DFT results

Within r²SCAN on HSE06 geometries, Tc on Al's site in α-Al2O3 in R-3c (charge +2, spin 1, about C1 symmetry, nucleus: Tc with 6 O at 1.85 to 1.99 Å, part of the defect and with the most spin) (remark: transition-metal guests' couplings missed their lab check; the orbital term is left out, and may be large) is found to have a ⁹⁹Tc Fermi contact coupling of -331 MHz and a technetium-99 anisotropic hyperfine coupling b (A∥ = a + 2b) of 57.4 MHz.